Simulation summary

Calculations on a Zn substitutional on Si (site 5 of 5) in Co₃Ni₂Si₁₀ (C2/m) (1 of 30 replaced) with PBEsol yield a lattice parameter a of 6.533 Å, a lattice constant b of 3.772 Å, a c-axis lattice parameter of 15.58 Å, an average distance from the dopant site to its 4 nearest neighbors of 2.405 Å and a volume change per atom of 0.473 %.

With r2SCAN, we obtain for a Ba substitutional on Pb in tetragonal PbTiO₃ (P4mm) (1 of 6 replaced) (remark: doubtful: it includes the strain energy of another functional's geometry) a substitution energy E_sub of -4.23 eV.

Calculations on ScAlO₃(112̄0) surface (R3̄) (slab thickness = 7.6 Å) with PBE yield a CBM depth below vacuum of 2.92 eV.

Calculations on PdPb₂(101) surface (I4/mcm) (slab thickness = 11.1 Å) with r2SCAN (remark: doubtful: it includes the strain energy of another functional's geometry) yield a surface energy γ of 0.52 J/m2.

Calculations on an ultrathin sheet of ZnBi₂Se₄ (R3̄m) (1 monolayer) with PBE+D3(BJ) yield a cleavage energy of 0.40 J/m2.

With PET-MAD-S 1.6 (machine-learned potential), we obtain for a Sn substitutional on Ga in Ga₂Al₃P₅ (Cm) (1 of 6 replaced) a substitution energy E_sub of 1.11 eV.

Calculations on TaReSi4 (C2/m) with PET-MAD-S 1.6 (machine-learned potential) yield a min. optical phonon freq. at Γ (imag. as negative) of 128.0 cm-1.

Calculations on the (11-20) surface of Ag2CeAs2 (P-3m1) (4.4 Å film) with PBE yield a CBM depth below vacuum of 4.01 eV.